Computed values

Formula & Space group & Case & Method & Remark & Highest spin magnetic moment among all atomic sites [Bohr magnetons] \\
\hline
Cu2 Li2 O6 Te1 & C2/m & - & optPBE-vdW & - & 0.542 \\
LaFeAl$_{2}$O$_{6}$ (lanthanum iron aluminum oxide) & R3 & - & LDA+U & not the ground state & 4.188 \\
NaFeAlH$_{6}$ (sodium iron aluminum hydride) & P312 & neutral O at an interstitial site (O$_{\mathrm{i}}$), 72-atom cell & r2SCAN+rVV10 & doubtful: the cell's symmetry or starting geometry may have kept it from a lower structure & 0.293 \\
Y$_{2}$CoNiO$_{6}$ (yttrium cobalt nickel oxide) & R$\bar{3}$ & - & DFT (r2SCAN) & - & 1.492 \\
B3 C1 Co2 Gd2 & P1 & - & hybrid DFT (HSE06) & - & 7.027 \\
NaRuBi2O6 & P21/c & (001) surface, 12.0 Å film & DFT (r2SCAN) & not the ground state & 1.722 \\
Ni$_{2}$VS$_{4}$ (nickel vanadium sulfide) & Imma & - & hybrid DFT (HSE06) & doubtful & 1.621 \\
MgFe$_{3}$C (magnesium iron carbide) & R$\bar{3}$m & - & hybrid DFT (HSE06) & - & 2.619 \\
Fe2ZrO5 & Cmcm & - & DFT (r2SCAN) & - & 3.966 \\
NiGaF$_{6}$ (nickel gallium fluoride) & R$\bar{3}$ & (10$\bar{1}$0) facet, 7.1 Å film & DFT (LDA) & - & 1.942 \\
La$_{3}$CuO$_{6}$ (lanthanum copper oxide) & Cmc2$_{1}$ & - & r2SCAN+rVV10 & - & 0.891 \\
ordered HgS$_{0.2}$Se$_{0.2}$Te$_{0.6}$ & Cm & neutral vacancy on the Hg sublattice (V$_{\mathrm{Hg}}$) (next to 4 Te), 30-atom cell & optPBE-vdW & - & 0.006 \\
F5 Li2 Mo1 O1 & Cm & - & DFT (r2SCAN) & - & 0.537 \\
Cr5 Mg1 Se5 Te3 & Cm & - & hybrid DFT (HSE06) & - & 3.614 \\
Ag$_{2}$PbMnCl$_{6}$ (silver lead manganese chloride) & R$\bar{3}$ & - & DFT (PBEsol) & - & 4.417 \\
Pt3 S4 Se4 V1 & - & freestanding sheet & HLE17 & - & 1.802 \\